Computed values

With r²SCAN+rVV10, we obtain for a free-standing (011) film of 8 cation layers cut from polar orthorhombic (Pca21) ZrO2 (polar axis c, with 1 H2O taken up on each face and 1 × (H⁺ taken off on the positive face and H⁺ added on the negative face) per 38 Å² cell) (remark: not checked against measurements; the bare film is only metastable; sensitive to the arrangement of H) a change in ionization potential relative to the bare film (from the bulk VBM, averaged over both surfaces) of 1.00 eV.